otherwise H-covered Si(001)-2×1, reaction Br* + H* → HBr(g) (recombinative desorption) at facing atoms of two dimer rows (Ge-Br and Ge-H), 2.36 nm² cell by rev-vdW-DF2//r²SCAN+rVV10 (remark: not checked against measurements; a state with two lone dangling bonds may have a lower, spin-polarized form) → reaction energy (to the separated products) 2.52 eV
clean (100)-oriented TiN surface, reaction BuCCH → C6H9* + H* (by C-H scission, on the surface's metal atoms; BuCCH = 1-hexyne), 1.16 nm² surface unit cell by RPBE//r²SCAN+rVV10 (remark: not checked against measurements) → reaction energy (from the separated reactants to the adsorbed products, with the surface annealed) 0.78 eV
non-crystalline CaMgSi2O6, reaction Mg-O + H2O → Mg-OH + H-O of one molecule with one Mg-O bond, at one 2.01 Å bond picked as typical, with the attacked Mg bonded to 6 O, and the leaving O to 1 Si, 2 Mg and 1 Ca at angles of 100°, 110° and 126° to the bond by transition-state theory on r²SCAN+rVV10 (remark: not checked against measurements; a learned potential made the glass; other bonds change too; may be several orders of magnitude too high; the search is unsure in glasses with a metal; includes the molecule's move from another atom, where it may react more easily; the attacked bond doesn't fully break; no tunnelling or back reaction) → log10 of the rate constant in s⁻¹ (once the molecule is beside the bond, 25 °C) -4.0
conversion of the ring species cyclo[C(CHCH2)CCCHCH]* to cyclo[C(CHCH)CCCHCH]* with release of H* onto Ru(10-15) by optB88-vdW//rev-vdW-DF2 (remark: the same calculation in rev-vdW-DF2 missed its lab check) → activation barrier from the adsorbed reactant 0.69 eV
gas-phase reaction GeMe3(OH) → GeMe3 + OH by a collision-limit estimate on r²SCAN-D4//PBE0-D3(BJ) (remark: not checked against measurements) → log10 of an upper bound on the high-pressure rate constant in s⁻¹ (200 °C) -29.8, log10 of an upper bound on the high-pressure rate constant in s⁻¹ (300 °C) -21.5, log10 of an upper bound on the high-pressure rate constant in s⁻¹ (400 °C) -15.7
silicon-I, Au–B defect pair (Au_Si–B_Si), charge state +1, C_3v symmetry by HSE06 at r²SCAN's lattice → mean distance from B to 3 Si neighbours (for the defect's B, 64-site cell, one k-point) 2.057 Å
Br atom occupying the N lattice site of a freestanding h-BN single layer by r²SCAN+rVV10 (remark: the conduction band edge is a weakly bound state; such values missed their lab check) → transition level below conduction band (+2/+1) 6.13 eV, transition level below conduction band (+1/0) 5.41 eV, transition level below conduction band (0/-1) 0.49 eV
splitting of a free RuH(CO)4 molecule into neutral Ru(CO)4 and H fragments by ωB97M-V//ωB97X-D3(BJ) (remark: not checked against measurements) → bond dissociation energy at 0 K 2.43 eV
bare Mo(110), tetrakis(dimethylamido)molybdenum adsorbed on a full inhibitor layer of butanethiol (bound by BuSH → C4H9S* + ½ H2; 5.9 per nm²), less one molecule per cell,, 1.54 nm² cell, gas at 10 Pa by transition-state theory on rev-vdW-DF2//r²SCAN+rVV10 (remark: not checked against measurements; its electronic state is in doubt; with estimated vibrations) → log10 of the equilibrium fractional coverage by the intact molecule, ignoring reactions (250 °C) -10.4
(0001) surface of rhenium carrying 3.8 Cl per nm² on the terrace, etch step *ReCl + *Cl → ReCl2(g) (the Re is an adatom, and takes Cl from the terrace), surface unit cell of 1.05 nm² by r²SCAN+rVV10 → Bader charge of the reacting Cl atom at the transition state -0.54 e
NiNbGe in Pnma, structure optimized with r2SCAN, axes chosen so that c > a > b by HSE06 + Boltzmann transport with a constant relaxation time (remark: the same calculation in r2SCAN missed its lab check on Hall coefficients for a constant mean free path; so anisotropic that a polycrystal's value can lie far from the mean) → ordinary weak-field Hall coefficient at 295 K (negative if electron-like) (field along a) -3.35 ×10⁻¹⁰ m³/C, ordinary weak-field Hall coefficient at 295 K (negative if electron-like) (field along b) 1.79 ×10⁻¹⁰ m³/C, ordinary weak-field Hall coefficient at 295 K (negative if electron-like) (field along c) -0.811 ×10⁻¹⁰ m³/C, ordinary weak-field Hall coefficient at 295 K (negative if electron-like) (averaged over directions) -0.788 ×10⁻¹⁰ m³/C
amorphous Ga2O3 (a-Ga2O3), Ga atom (bonded to 5 O and 1 H; to 5 O without the defect; 1.74 Å from the defect) at an O vacancy holding one H (charge +1; as H on metal; the missing O was bonded to 3 Ga; nearest metals Ga at 1.7 Å, Ga at 1.9 Å, Ga at 2.1 Å, Ga at 3.3 Å and Ga at 3.4 Å) by HSE06 on r²SCAN geometries (remark: such values missed their lab check; a learned potential made the glass) → quadrupole coupling C_Q of ⁷¹Ga -16.1 MHz
the gas-phase reaction Si(NHMe)(OMe)3 → SiH(OMe)3 + HN=CH2 by r²SCAN-D4//PBE0-D3(BJ) (remark: not checked against measurements) → activation enthalpy at 298 K (one step) 309.4 kJ/mol
β-phase Si3N4 (0001) surface with areal densities of 6.0 NH2/nm² and 6.0 NH/nm², band of the antisymmetric C-H stretch of CH3 bonded to N (2 modes per cell) at the reacting site after the step N-H* + SiMe3(NMe2) → N-SiMe2(NMe2)* + CH4, 1.5 nm² supercell by rev-vdW-DF2 (remark: such values missed their lab check in r2SCAN+rVV10; the product may have lower forms) → harmonic wavenumber (intensity-weighted mean) 3019 cm-1
H2S adsorbed on AlN(10-10), with one F on each top Al and one H on each top N, molecularly adsorbed at 1.08 per nm² by r²SCAN+rVV10 → deformation energy of the surface 0.03 eV, deformation energy of the adsorbate 0.00 eV, interaction energy of the deformed adsorbate and surface -0.50 eV, nonlocal dispersion term of the adsorption energy -0.14 eV, zero-point energy change on adsorption 0.06 eV, highest harmonic wavenumber of the adsorbate 2697 cm-1
gas-phase reaction SiH2Br2 → SiHBr2 + H by optB88-vdW//PBE0-D3(BJ) (remark: not checked against measurements) → reaction enthalpy at 298 K 358.5 kJ/mol
the reaction NHNH* → NHN* + H* on Rh(211) by r²SCAN+rVV10//rev-vdW-DF2 (remark: the same calculation in rev-vdW-DF2 missed its lab check; the slab's lower magnetic state isn't used) → activation barrier from the adsorbed reactant 1.10 eV, energy of the transition state relative to the gas-phase reactant -1.92 eV
gas-phase dissociation SiEtCl3⁻ → SiCl3 + C2H5⁻ by ωB97M-V//ωB97X-D3(BJ) (remark: not checked against measurements) → dissociation energy at 0 K 4.42 eV
amorphous Si4O5N2 with one added Li atom, charge state q = 0, arithmetic mean over cells by r2SCAN meta-GGA (remark: a learned potential made the glass; charge or spin leaves the guest in some cells) → Bader charge of Li (at the start of migration) 0.92 e, net spin moment (at the start of migration) 1 μB, distance from Li to its nearest atom (at the start of migration) 1.96 Å, strain energy of the glass (at the start of migration) 2.85 eV
hafnium oxide in Pca2_1, migration of the Ti interstitial, path: the lowest for long-range travel along one line, charge +2 by HSE06 hybrid DFT (remark: depends on the cell's size; a change of spin could lower the barrier; the supercell may bias an open shell's anisotropy; not checked against measurements) → slope of the migration barrier with tensile biaxial strain in the (001) plane -22 meV/%, slope of the migration barrier with tensile strain under uniaxial stress along [100] -8 meV/%
P42/nmc-phase ZrO2 whose cation sites are 6.25% Ga and whose O sites are 1.56% vacant, the vacancies compensating the dopant, lattice-matched to the polar phase's (111) plane under +3% biaxial strain, own minimum-energy orientation, cation disorder from a single Zr30Ga2O63 SQS by GGA-PBEsol (remark: the same calculation in r2SCAN+rVV10 missed its lab check; the tetragonal cell is distorted, and is tetragonal only on average) → mean static permittivity (at fixed strain) 44.7, static permittivity normal to the film (at fixed strain, with its fourfold axis at about 55° to the film's normal) 31.1, lowest principal static permittivity (at fixed strain) 20.3, middle principal static permittivity (at fixed strain) 37.6, highest principal static permittivity (at fixed strain) 76.2
amorphous InGaZnO4 (a-InGaZnO4), O atom (bonded to 2 In and 2 Zn; 3.24 Å from the defect) at an O vacancy (charge +2; the missing O was bonded to 1 In and 3 Zn; nearest metals Zn at 2.0 Å, In at 2.2 Å, Zn at 2.4 Å, Zn at 2.7 Å and Zn at 3.3 Å) by r2SCAN meta-GGA (remark: not checked against measurements; a learned potential made the glass; includes a lasting rearrangement of the glass; without the cell's charged background, about 0.2 eV higher per unit of positive charge; with the core hole its sign may differ) → initial-state O 1s binding-energy shift (relative to its element's mean in the defect-free film) 0.42 eV, initial-state O 1s binding-energy shift (relative to the same atom without the defect) 0.28 eV
cubic gallium arsenide, missing Ga atom, charge -3, atom: As with 3 Ga at 2.42 Å, 2.2 Å from the defect by r2SCAN meta-GGA → Bader charge of As (ground state) -0.51 e, change in the Bader charge of As (from the perfect crystal) 0.16 e
gas-phase ion-pair formation e⁻ + MoCpF2 → MoCpF⁺ + F⁻ + e⁻ by PBE0-D3(BJ)//ωB97X-D3(BJ) (remark: not checked against measurements; a ground state's spin is unsure) → thermochemical threshold energy at 0 K 8.10 eV
amorphous In-Ga-Zn-O (In:Ga:Zn = 1:2:1), In atom (neighbours O at 2.13, 2.13, 2.14, 2.16, 2.22 and 2.44 Å; nearest metal Zn at 3.02 Å; 3.61 Å from the defect) at an O vacancy (charge +1; the missing O was bonded to 3 Ga; nearest metals Ga at 1.8 Å, Ga at 1.9 Å, Ga at 2.1 Å, Zn at 2.7 Å and Ga at 3.6 Å) by HSE06 on r²SCAN geometries (remark: not checked against measurements; a learned potential made the glass; this method's Ga and In couplings were 30 to 70% too small in two measured radicals; the isotropic part lacks core polarization; this form is never the stable one in HSE06) → isotropic ¹¹⁵In hyperfine coupling 43.6 MHz, principal ¹¹⁵In hyperfine value (smallest in size) 41.1 MHz, principal ¹¹⁵In hyperfine value (middle in size) 41.6 MHz, principal ¹¹⁵In hyperfine value (largest in size) 48.1 MHz
single F atom inserted into amorphous TiN, average over simulation cells by r²SCAN on a learned potential's geometries (remark: a learned potential made the glass; too high, as those sites weren't relaxed in DFT) → median energy of its other sites above the most stable 2.23 eV
Nb5B6 in Cmmm, r2SCAN structure, axes a < c < b by r2SCAN meta-GGA → ballistic conductance per area (across the (001) plane) 0.567 ×10¹⁵ S/m², ballistic conductance per area (across the (100) plane) 0.626 ×10¹⁵ S/m², ballistic conductance per area (across the (010) plane) 0.581 ×10¹⁵ S/m², ballistic conductance per area (across the (110) plane) 0.627 ×10¹⁵ S/m², ballistic conductance per area (across the (101) plane) 0.584 ×10¹⁵ S/m², ballistic conductance per area (across the (011) plane) 0.567 ×10¹⁵ S/m²
WSi2 in I4/mmm, free-standing 0.68 nm thick (110) film, 3 atomic layers, with 5.6 H atoms/nm² adsorbed in an ordered layer on the top face, 300 K, current along [1-1-1] by r2SCAN meta-GGA (remark: not checked against measurements) → ballistic conductance per width 5.67 G₀/nm, ballistic conductance per cross-sectional area 0.644 ×10¹⁵ S/m², ratio to the bulk's ballistic conductance per area 4.23, ratio to the bulk's conductivity (at the same constant relaxation time) 1.91, ratio to the clean film's ballistic conductance (along the same crystal direction) 0.799
layer of atomic N on the Al-terminated θ-CuAl2(001) surface, 9.6 × 10¹⁴ N atoms/cm² by r²SCAN+rVV10 on rescaled rev-vdW-DF2 geometries (remark: the same calculation in rev-vdW-DF2 missed its lab check on pure metals; the layer reconstructs the surface, and other reconstructions may be lower; metastable, as a structure with another adatom moved lies lower) → mean adsorption energy per N atom (N taken from gaseous NH3 minus 3/2 H2, negative if exothermic) -0.68 eV
scission of surface-bound CH3C(CH)CH2 into surface-bound CH3CCH and CH2 on Cu(111) by RPBE//rev-vdW-DF2 → activation barrier from the adsorbed reactant 1.59 eV
P42/mnm phase of SnO2 in which cerium substitutes for 3.12% of the tin atoms (8.6×10²⁰ dopants per cm³), non-SOC calculation, ordered array of neutral impurities, host at its undoped r2SCAN lattice constants by HSE06 on r²SCAN geometries (remark: this method missed its lab check) → calculated change in the band gap on doping (between the host-like band edges) 0.188 eV
otherwise hydrogen-terminated Ge(110) surface, reaction SiHCl3(g) → SiCl3* + H* (dissociative adsorption) at two bonded surface atoms (bare Ge and bare Ge), surface cell area 1.36 nm² by rev-vdW-DF2//r²SCAN+rVV10 (remark: r2SCAN+rVV10 missed its lab check on barriers) → activation barrier (from the adsorbed state) 0.97 eV, transition-state energy (relative to the separated reactants) 0.62 eV, reverse barrier 1.82 eV, overall barrier (largest rise from any state to a later one) 0.97 eV